1. BaSrMg2P2H2 (P3m1), (1+1) SL: PET-OMat-S (machine-learned potential) volume per atom 20.4 Å³ per atom
2. Zn2SeS (P-4m2), 1 + 1 superlattice: HSE06 volume per atom 21.5 Å³ per atom